Simulation summary

Compound & Space group & Theory & Result \\
\hline
tetragonal Ca$_{5}$Ge$_{2}$Si & I4/mcm, #140 & r2SCAN & ε$_{2}$^inter(3 eV) 13; ε$_{2}$^inter(5 eV) 5.8 \\
orthorhombic Mg-Sn compound Mg$_{5}$Sn$_{3}$ & Cmmm, #65 & r2SCAN & ε$_{2}$^inter(0.5 eV) 25; ε$_{2}$^inter(0.75 eV) 27; ε$_{2}$^inter(1 eV) 35; ε$_{2}$^inter(1.25 eV) 48; ε$_{2}$^inter(1.5 eV) 48; ε$_{2}$^inter(2 eV) 35 \\
tetragonal Ca$_{2}$Pt$_{4}$InSi$_{3}$ (calcium platinum indium silicide) & P$\bar{4}$m2, #115 & r2SCAN & ε$_{2}$^inter(3 eV) 6.3; ε$_{2}$^inter(5 eV) 6.4 \\
orthorhombic Y-Mg-Pt compound YMg$_{4}$Pt & Pmma, #51 & r2SCAN & ε$_{2}$^inter(3 eV) 7.7; ε$_{2}$^inter(5 eV) 4.6 \\
orthorhombic potassium graphite & Fddd, #70 & r2SCAN & ε$_{2}$^inter(3 eV) 0.21; ε$_{2}$^inter(5 eV) 2.2 \\
tetragonal Ni-Cu-In compound NiCu$_{5}$In$_{2}$ & P4/mmm, #123 & r2SCAN & ε$_{2}$^inter(0.5 eV) 44; ε$_{2}$^inter(0.75 eV) 12; ε$_{2}$^inter(1 eV) 6.6; ε$_{2}$^inter(1.25 eV) 8.5; ε$_{2}$^inter(1.5 eV) 13; ε$_{2}$^inter(2 eV) 9.4 \\
Cu5Zn8 & I-43m & r2SCAN & ε$_{2}$^inter(3 eV) 17; ε$_{2}$^inter(5 eV) 5.3 \\
Ti2NbFe3 & P4/mmm & r2SCAN & ε$_{2}$^inter(0.5 eV) 49; ε$_{2}$^inter(0.75 eV) 32; ε$_{2}$^inter(1 eV) 28; ε$_{2}$^inter(1.25 eV) 27; ε$_{2}$^inter(1.5 eV) 24; ε$_{2}$^inter(2 eV) 20 \\